First-principles data

optB88-vdW//rev-vdW-DF2 predicts that CHCOH adsorbed on Ir(100) (remark: the same calculation in rev-vdW-DF2 missed its lab check) has an adsorbate binding energy (negative = attractive) of -4.24 eV and a formation energy (gas-phase references: CH4, H2O, H2) of 1.19 eV. rev-vdW-DF2 predicts that adsorbed MoOCl4 on Si-terminated Mo3Si(110) carrying 14.8 pre-adsorbed H per nm² (1.35 nm² cell) (remark: this method missed its lab check on clean surfaces; the layer rearranges into a higher form than its reference, and a lower one may exist; it may split as it lands) has an adsorbate binding energy (negative = attractive) of -2.96 eV and a ΔΔE_ads vs. clean surface (positive = weaker binding) of 0.52 eV. ωB97M-V//r2SCAN+rVV10 gives Ru(EtCp)2 adsorbed on bare β-Ga2O3(010) (coverage 0.73 per nm², intact) (remark: not checked against measurements; the surface is metastable, as it has a lower form) an electronic adsorption energy ΔE_ads, exothermic negative of -1.60 eV. r2SCAN+rVV10 gives W(CO)6 adsorbed on bare Cu(100) (coverage 0.99 per nm², intact) (remark: this method missed its lab check; at best metastable, as a reacted form is lower in r2SCAN+rVV10) an electronic adsorption energy ΔE_ads, exothermic negative of -0.50 eV. rev-vdW-DF2 gives CH3I adsorbed on Ni/Si-terminated NiSi(010) (axes b < a < c) (remark: this method missed its lab check) an adsorbate binding energy (negative = attractive) of -0.67 eV and a formation energy (gas-phase references: CH4, HI, H2) of -0.01 eV. RPBE//rev-vdW-DF2 predicts that Al(Me-amd)(CH3)2 adsorbed on Al/Cu-terminated θ-CuAl2(101) (Me-amd: N,N'-dimethylacetamidinate) (remark: the same calculation in rev-vdW-DF2 missed its lab check) has an adsorbate binding energy (negative = attractive) of 0.14 eV and an E_form using solid Al and CH4, NH3 and H2 gases as references of 5.78 eV. rev-vdW-DF2//r2SCAN+rVV10 predicts that SiMe3Cl adsorbed on fluorinated monoclinic ZrO2(001), with 7.5 bridging F per nm² (coverage 0.93 per nm², intact) (remark: not checked against measurements; at best metastable, as a reacted form is lower in r2SCAN+rVV10) has an electronic adsorption energy ΔE_ads, exothermic negative of -0.66 eV. r2SCAN+rVV10 gives an enolic acetylacetone molecule adsorbed on a clean TaC(100) slab (coverage 0.78 per nm², intact) (remark: this method missed its lab check) an electronic adsorption energy ΔE_ads, exothermic negative of -2.07 eV. RPBE//rev-vdW-DF2 gives Ru(dmbd)(CO)3 adsorbed on Ru(0001) precovered with 7.5 CO per nm² (1.59 nm² cell, dmbd: 2,3-dimethylbutadiene) (remark: the same calculation in rev-vdW-DF2 missed its lab check on clean surfaces) an adsorbate binding energy (negative = attractive) of 0.70 eV. r2SCAN+rVV10 predicts that (2,4-dimethylpentadienyl)(ethylcyclopentadienyl)ruthenium adsorbed on bare RuO2(110) (coverage 0.85 per nm², intact) (remark: this method missed its lab check; partly dissociated, with a bond stretched by over 18%; the slab's magnetism is unchecked; the slab's magnetism is probably much exaggerated) has an electronic adsorption energy ΔE_ads, exothermic negative of -2.51 eV. optB88-vdW//rev-vdW-DF2 predicts that Ta(CH3)3Cl2 adsorbed on the CH3-precovered Al-terminated Al3Ta(110) surface (7.2 CH3/nm²) (1.4 nm² cell) (remark: the same calculation in rev-vdW-DF2 missed its lab check on clean surfaces; the layer has a lower arrangement that the search missed) has an adsorbate binding energy (negative = attractive) of -0.50 eV. RPBE-D3//r2SCAN+rVV10 gives OH adsorbed on Si(111), with one OH on each top Si atom (coverage 0.87 per nm², intact) (remark: not checked against measurements; an idealized termination; a bond of the surface opens) an electronic adsorption energy ΔE_ads, exothermic negative of -2.46 eV. r2SCAN+rVV10//rev-vdW-DF2 predicts that SiHCl3* on Si-terminated TaSi2(10-12) precovered with 11.8 Si*/nm² (1.53 nm² cell) (remark: the same calculation in rev-vdW-DF2 missed its lab check on clean surfaces) has an adsorbate binding energy (negative = attractive) of -0.49 eV. HSE06-D3//r2SCAN+rVV10 gives ZrCl4 on an initially clean, non-crystalline HfO2 surface (coverage 0.84 per nm², intact) (remark: not checked against measurements; partly dissociated, with a bond stretched by over 18%; one small patch, and a learned potential made the glass; at best metastable, as a reacted form is lower in r2SCAN+rVV10) an electronic adsorption energy ΔE_ads, exothermic negative of -4.00 eV. HSE06-D3//r2SCAN+rVV10 predicts that ZnEt2 adsorbed on GaN(10-10), with one NH2 on each top Ga and one H on each top N (coverage 1.01 per nm², intact) (remark: not checked against measurements) has an electronic adsorption energy ΔE_ads, exothermic negative of -0.88 eV. r2SCAN+rVV10 predicts that HNMe2 adsorbed on bare Au(111) (coverage 0.86 per nm², intact) (remark: this method missed its lab check; the real surface's reconstruction is left out) has an electronic adsorption energy ΔE_ads, exothermic negative of -1.01 eV.